r²SCAN run on low-density amorphous structure of InGaZnO4 at 5.24 grams per cubic centimetre, O atom (bonded to 2 Ga and 1 Zn at 1.80 to 2.14 Å), pristine structure from quench run 6 (remark: such values missed their lab check; a learned potential made the glass) finished: quadrupole coupling C_Q of ¹⁷O = -3.87 MHz, field-gradient asymmetry η = 0.83